Pt in Fm-3m, No. 225, freestanding 0.68 nm thick membrane with (111) surface orientation, made, 3 layers of atoms, upper face decorated with ordered oxygen adatoms at an areal density of 7.5 nm⁻²; DFT (PBEsol) (remark: this method missed its lab check on elements' work functions); WF (avg. of top and bottom faces): 5.97 eV
gaseous Co(vtms)(CO)2(NO)⁺, doublet, cation of: dicarbonyl(nitrosyl)(vinyltrimethylsilane)cobalt; ωB97X-D3(BJ); ZPVE: 4.855 eV
Ta at the Σ17 (410) symmetric tilt grain boundary about [001] in fcc Cu, dopant on Cu site, 1.26 dopant atoms/nm²; LAK + Landauer transport (remark: the same calculation in r2SCAN missed its lab check on pure metals' clean boundaries; may not be converged); additional specific resistance due to the solute: 0.22 fΩ m²; ASR (area-specific resistance): 0.353 fΩ m²; mean reflection coefficient for electrons: 28.6 %; Landauer conductance per unit area: 0.8093 ×10¹⁵ S/m²
low-density a-InGaZnO₄ (ρ = 5.53 g/cm³), O atom (neighbours Ga at 1.80 Å (which has 4 O), Zn at 1.88 Å (4 O), Zn at 1.95 Å (5 O)), sample 5, generated by quenching, no defect introduced, smeared by 1 eV, energy axis anchored to the peak position measured for ZnO; LAK with a full core hole on r²SCAN geometries (remark: such values missed their lab check; a learned potential made the glass); O K-edge onset energy (σ = 0.25 Mb): 532.04 eV; centroid energy of the O K-edge absorption spectrum between 528 and 548 eV: 538.48 eV; location of the 1st of 3 maxima in the O K-edge absorption cross-section: 534.4 eV; O K-edge XAS peak position (peak 2 of 3): 538.5 eV; energy position of peak 3 of 3 in the O K-edge absorption spectrum: 541.8 eV
clean Cu₂O(111) slab, C atom (in C13H17HfO; bonded to H, 2 C and Hf; one of 8 alike) of reacted Hf(MeCp)2Me(OMe) (split into C13H17HfO (on O) and CH3 (on Cu)), coverage 0.81 × 10¹⁴ cm⁻²; r²SCAN+rVV10 (remark: another termination may be more stable; the surface is metastable, as it has a lower form; includes a rearrangement of the slab; other products may be lower); C–H bond length: 1.08 angstrom; shortest C–C bond length: 1.41 angstrom; C-C bond length (max): 1.42 angstrom; C–Hf bond length: 2.53 angstrom; vertical position with respect to the top non-H surface atom prior to adsorption: 2.4 angstrom
Ni₃Si in Pm-3m, No. 221, vacancy-mediated migration of niobium, Ni-site substitutional–vacancy pair, vacancy also on the Ni site; RPBE on r²SCAN geometries (remark: not checked against measurements); solute–vacancy binding energy (positive = attractive): 0.34 eV
bilayer of WSSe (S-W-Se from the bottom) on WSSe (Se-W-S from the bottom) sliding from AbA BcB to AbA CaC stacking, under +4% biaxial strain, stacking listed bottom to top, anions in uppercase; DFT-LDA (remark: not checked against measurements); shear domain wall energy (Frenkel-Kontorova model): 1.004 eV/nm; EDW (tensile wall, FK model): 1.589 eV/nm; tensile DW width (FK model): 5.25 nm
single Zn atom adsorbed on the bare (-111) surface of monoclinic HfO₂; DFT (PBEsol) (remark: the same calculation in r2SCAN+rVV10 missed its lab check on barriers); hopping diffusion barrier E_hop along the lowest-barrier direction: 0.269 eV; hopping barrier in the direction with the second-lowest diffusion barrier: 0.274 eV
interstitial C near the interface of Al2O3 on 4H-SiC(0001), 3.6 Å into the 4H-SiC from interface 2, the C face, (000-1), of 4H-SiC against Al2O3, bonded to 1 C + 3 Si at charge +2, bonded to 1 C + 3 Si at charge -2, Fermi level at the VBM of 4H-SiC, against graphite; HSE06 hybrid DFT (remark: one site in one model; includes a wider rearrangement of the stack; not converged with the cell's size; not checked against measurements); formation energy, charge state +1: 2.80 eV; formation energy, charge state -2: 7.99 eV
the second transition state in the aqueous cleavage of the Si-N bond of Si(NHSiH3)(OH)2-NHSiH3 (a cluster model of silicon nitride) by water (helped by NH3), 3 further explicit waters, etchant at 1 mol/L, associative path; at this point: H transfer; B3LYP-D4/C-PCM; Si–N_LG distance (LG: leaving group): 1.924 angstrom; magnitude of the imaginary vibrational frequency: 1119 1/cm
Fd-3m Ge_(1−x)Mg_x with x = 0.781% (3.4×10²⁰ substitutional Mg atoms per cm³), periodically repeated neutral dopants, lattice constants fixed at the undoped r2SCAN values, no SOC, L-point conduction band edge; LAK on r²SCAN geometries (remark: the same calculation in HSE06 missed its lab check); optical band gap widening of the undoped host with the same number of holes in the rigid-band model: 0.589 eV; Drude effective mass for an equal density of holes in the rigid bands of the undoped host: 0.296 m0; unscreened plasma frequency ħω_p (rigid-band model of the undoped host, same hole density): 1.78 eV
hydroxylated monoclinic ZrO₂ (-111) with a bridging OH coverage of 4.5 per nm², ordered monolayer of the silanetriol C4H12O3Si (O-H* + R-Si(OH)3 → O-Si(OH)2R* + H2O, R = butyl); rev-vdW-DF2 (remark: this kind of calculation missed its lab check; the silanes aren't cross-linked; at one density or more, includes a rearrangement of the surface; at one density or more, protons moved, so the layer isn't quite the equation's product); more stable of the coverages 2.25 and 4.51 by energy per molecule: 2.25 molecules/nm²